r²SCAN predicts that ZrCu6Si2 (P4/mmm) has a mean net atomic charge of Zr from Bader analysis of 1.61 e, a mean net atomic charge of Cu from Bader analysis of -0.12 e and a mean net atomic charge of Si from Bader analysis of -0.44 e.
r²SCAN predicts that Cu1 Ge1 Pd1 Ru1 (F-43m, No. 216) has a mean net atomic charge of Ru from Bader analysis of -0.26 e, a mean net atomic charge of Pd from Bader analysis of -0.36 e, a mean net atomic charge of Cu from Bader analysis of 0.23 e and a mean net atomic charge of Ge from Bader analysis of 0.39 e.
r²SCAN gives Mg1 O6 Se1 Zn2 (C2/c, No. 15) a mean net atomic charge of Mg from Bader analysis of 1.76 e, a mean net atomic charge of Zn from Bader analysis of 1.37 e, a mean net atomic charge of Se from Bader analysis of 2.91 e and a mean net atomic charge of O from Bader analysis of -1.23 e.
r²SCAN predicts that N4 Nb1 Y2 Zr1 (P2/m, No. 10) has a mean net atomic charge of Y from Bader analysis of 1.82 e, a mean net atomic charge of Zr from Bader analysis of 2.11 e, a mean net atomic charge of Nb from Bader analysis of 1.90 e and a mean net atomic charge of N from Bader analysis of -1.91 e.
r²SCAN predicts that Ce2 Ir1 Ni1 (P2_1/m, No. 11) has a mean net atomic charge of Ce from Bader analysis of 1.27 e, a mean net atomic charge of Ni from Bader analysis of -0.90 e and a mean net atomic charge of Ir from Bader analysis of -1.64 e.
r²SCAN gives Na2PaPuS4 (P2/m) a mean net atomic charge of Na from Bader analysis of 0.87 e, a mean net atomic charge of Pa from Bader analysis of 2.09 e, a mean net atomic charge of Pu from Bader analysis of 1.66 e and a mean net atomic charge of S from Bader analysis of -1.37 e.
r2SCAN+U+rVV10 predicts that Cl6 Mo1 Tl2 (I4/mmm, No. 139) has a mean net atomic charge of Tl from Bader analysis of 0.81 e, a mean net atomic charge of Mo from Bader analysis of 2.00 e and a mean net atomic charge of Cl from Bader analysis of -0.60 e.
r²SCAN predicts that TiRuIrPt (Pmmm) has a mean net atomic charge of Ti from Bader analysis of 1.60 e, a mean net atomic charge of Ru from Bader analysis of -0.12 e, a mean net atomic charge of Ir from Bader analysis of -0.66 e and a mean net atomic charge of Pt from Bader analysis of -0.82 e.
r²SCAN gives ZrTa4Ru5 (P4/mmm) a mean net atomic charge of Zr from Bader analysis of 1.42 e, a mean net atomic charge of Ta from Bader analysis of 1.23 e and a mean net atomic charge of Ru from Bader analysis of -1.27 e.
r²SCAN gives Cs3Ac(AsO4)2 (P-3m1) a mean net atomic charge of Cs from Bader analysis of 0.88 e, a mean net atomic charge of Ac from Bader analysis of 2.39 e, a mean net atomic charge of As from Bader analysis of 2.79 e and a mean net atomic charge of O from Bader analysis of -1.32 e.
r²SCAN predicts that Ca2 Mg1 O1 Sc1 (P4/mmm, No. 123) has a mean net atomic charge of Ca from Bader analysis of 1.23 e, a mean net atomic charge of Sc from Bader analysis of 0.51 e, a mean net atomic charge of Mg from Bader analysis of -1.41 e and a mean net atomic charge of O from Bader analysis of -1.56 e.
r2SCAN+rVV10 predicts that Hf4 La1 Se8 (R-3m, No. 166) has a mean net atomic charge of La from Bader analysis of 1.77 e, a mean net atomic charge of Hf from Bader analysis of 1.93 e and a mean net atomic charge of Se from Bader analysis of -1.19 e.